Calculations on a gold substitutional on titanium in PZT 50/50 (space group R3m) (with the pure elements as reservoirs) with r2SCAN with HSE06 band edges (remark: not checked against measurements) yield a formation energy with Fermi level in mid gap of 10.04 eV and a most stable charge with Fermi level in mid gap of -3 e.
With HSE06 hybrid DFT, we obtain for Cd on Ba's site in tetragonal BaTiO3 (space group P4mm) (with the pure elements as reservoirs) (remark: the perfect host is probably unstable at 0 K; not checked against measurements) a formation energy with Fermi level in mid gap of 5.02 eV, a most stable charge with Fermi level in mid gap of 0.00 e, a formation energy with Fermi level at valence band top (charge +2) of 3.70 eV and a formation energy with Fermi level at valence band top (charge 0) of 5.02 eV.
Calculations on a zinc substitutional on bismuth in Aurivillius-phase strontium bismuth tantalate (space group Cmc21) (with the pure elements as reservoirs) with r2SCAN with HSE06 band edges (remark: not checked against measurements) yield a formation energy with Fermi level in mid gap of 0.97 eV and a most stable charge with Fermi level in mid gap of -1 e.